Q: What does TASK give for interstitial H near the Si₀.₅Ge₀.₅/Si(001) interface, with the Si₀.₅Ge₀.₅ pseudomorphic (depth 8.1 Å in Si₀.₅Ge₀.₅ from interface 1, 1 Ge + 1 Si neighbours for q = +1, 1 Si for q = -1) (remark: one site in one model; a metastable level in HSE06; the same calculation in HSE06 missed its lab check)?
A: The transition level above valence band of Si0.5Ge0.5 (+1/0) is 0.45 eV.